Compound; Symmetry; Case; Method; Remark; Surface energy σ [J m⁻²]
TiPd2Zn3 intermetallic; P4mm; (110)-oriented surface, 9.0 Å film; MACE-MPA-0 (machine-learned potential); -; 1.08
Y6Rh5Ga intermetallic; Immm; (001)-oriented surface, 21.7 Å film; DFT (PBEsol); -; 1.31
RbH2OF; Pnma; (010)-oriented surface, 6.2 Å film; r2SCAN meta-GGA; doubtful: it includes the strain energy of another functional's geometry; 0.29
PdAu4Ag4 intermetallic; I4/mmm; (001)-oriented surface, 6.0 Å film; r2SCAN meta-GGA; -; 1.15
ZrInSn intermetallic; Cmcm; (001)-oriented surface, 4.2 Å film; DFT-LDA; doubtful: it includes the strain energy of another functional's geometry; 1.23
niobium nickel arsenide NbNiAs; Pnma; (001)-oriented surface, 7.2 Å film; r2SCAN meta-GGA; -; 1.84
BaNbRhAs2; I-4m2; (100) surface, 12.2 Å film; MACE-MPA-0 (machine-learned potential); -; 1.03
LaScSe2; R-3m; (11-20) surface, 4.0 Å film; DFT (PBEsol); -; 0.90
Pd3NiSb8; R-3; (0001) surface, 11.1 Å film; DFT (PBEsol); -; 0.98
MgGa2 intermetallic; I4/mmm; (110)-oriented surface, 8.6 Å film; HSE06 hybrid DFT; doubtful: it includes the strain energy of another functional's geometry; 0.57
AuMn4C2As; P-6m2; (11-20)-oriented surface, 7.4 Å film; DFT (PBEsol); -; 2.04
ordered Cd0.5Zn0.5S; Cm; (010)-oriented surface, 9.8 Å film; HISS; doubtful: it includes the strain energy of another functional's geometry; 0.47